First-principles data

We ran PBEsol on the neutral Pt self-interstitial in PtBi2 (platinum dibismuthide) [P-3m1] (bismuth-rich, 27 atoms/cell) and found that its E_f is 0.26 eV.
When a neutral In vacancy (site 4 of 6) in In6GaAlN8 [Cm] (32-atom cell) is calculated with r2SCAN, the mean outward displacement of first-shell atoms from the defect site is 0.217 Å and the maximum host-atom displacement is 0.302 Å.
We ran EAM (force field) on Ag5Au3Al6 [Amm2] and found that its atomic volume is 17.4 Å3/atom.
We ran PBEsol on a substitutional Sn impurity at the In site (site 2 of 2) in Rh4NiZnIn2 [P4/mmm] (12.5% Sn substitution) and found that its electronic density of states near the Fermi level (within about 0.4 eV) is 0.722 states/eV per atom, its spin polarisation of the electronic states near the Fermi level is -36.25 %, its total spin magnetic moment of the cell is 7.005 Bohr magnetons and its largest local magnetic moment (spin contribution) is 0.856 Bohr magnetons.
When a substitutional Fe impurity at the vanadium site in B2 VRu (1 out of 16) is calculated with PBEsol, the energy of substitution is 0.17 eV.
When Si substituting for C (site 1 of 2) in Mo2C [P-31m] (1 in 9) is calculated with BEEF-vdW, the electronic density of states near the Fermi level (within about 0.4 eV) is 0.614 states/eV per atom.
We ran vdW-DF-C09 on a (101)-cut slab of MgSc4Ag (~13 Å thick, outermost Sc replaced by Y) and found that its work function is 2.49 eV.
We ran r²SCAN+SOC on MgGa3 [Pm-3m] and found that its ΔH_f is -0.04 eV/atom.
When the (110) surface of Pt2Pd [I4/mmm] (7.8 Å film) is calculated with r2SCAN, the electronic density of states near the Fermi level (within about 0.2 eV) is 1.671 states/eV per atom.
When the (11-20) surface of In2Ga2N3As [P3m1] (3.5-Å-thick slab) is calculated with SevenNet-0 (machine-learned potential), the specific surface energy is 0.43 J/m2.
When a substitutional Se impurity at the S site in a sheet of ZrS2 (zirconium disulfide) (5.56% Se substitution) is calculated with MS0, the IP is 6.75 eV.
We ran HSE12s on a sheet of W2S3Te [C2/m] (1 layer) (remark: doubtful) and found that its IP is 6.21 eV.